| crystal | space group | case | functional | remark | hole conductivity effective mass (directional harmonic mean) [m0] |
|---|---|---|---|---|---|
| Al1 O4 W1 | C2/m | +1.2% biaxial strain in the (001) plane | PBEsol | doubtful | 5.161 |